Calculated properties

crystal	symmetry	case	functional	remark	result
bare Cu(111)	-	Sb atom (bonded to 3 Cu of the surface) of reacted SbBr3 (split into Sb (on Cu) and 3 × Br (on Cu)), coverage 1.14 per nm²	r²SCAN on r²SCAN+rVV10 geometries	other products may be lower	ground-state Bader charge of Sb 0.11 e; Sb Bader charge (core-hole state, incl. hole charge) -0.17 e; Bader electrons gained by the adsorbate upon core-hole creation (overestimates the charge transfer) 1.28
Ta4N3	I4/mmm	Sb hopping between interstitial positions, ordered-vacancy NaCl-type structure	r2SCAN meta-GGA	-	Bader charge of Sb in the lowest-energy configuration -0.79 e; μ(Sb) in the lowest-energy state 0 Bohr magnetons; relaxation volume in the lowest-energy state 22.6 Å³; minimum Sb-Ta distance in the ground state 2.51 Å; minimum Sb-N distance in the ground state 3.06 Å